GGA-PBEsol run on Sn3Pd2Ni6Sb (space group Pmm2) finished: transverse speed of sound in a polycrystal = 2.251 km/s, elastic Debye temperature = 300.4 K
PET-MAD-S 1.6 (machine-learned potential) run on BaSrIn2P2 (space group Imma) finished: transverse speed of sound in a polycrystal = 1.998 km/s, elastic Debye temperature = 210.2 K
GGA-PBEsol run on Na2LiNb3Rh3In3 (space group Imm2) finished: transverse speed of sound in a polycrystal = 2.701 km/s, elastic Debye temperature = 354.6 K
GGA-PBEsol run on Zr6Se3S (space group Amm2) finished: transverse speed of sound in a polycrystal = 2.853 km/s, elastic Debye temperature = 344.7 K
PET-OMat-S (machine-learned potential) run on Mn8Be6Si6O24SeS (space group P23) (remark: not the ground state) finished: transverse speed of sound in a polycrystal = 3.617 km/s, elastic Debye temperature = 513.9 K
r²SCAN run on InAlPt3Pd3 (space group C2/m) finished: transverse speed of sound in a polycrystal = 2.099 km/s, elastic Debye temperature = 283.0 K
PET-MAD-S 1.6 (machine-learned potential) run on LiRbH2BrCl3 (space group P1) finished: transverse speed of sound in a polycrystal = 1.594 km/s, elastic Debye temperature = 182.8 K
MACE-MPA-0 (machine-learned potential) run on CoZnTe2O6 (space group P21/c) finished: transverse speed of sound in a polycrystal = 2.490 km/s, elastic Debye temperature = 356.3 K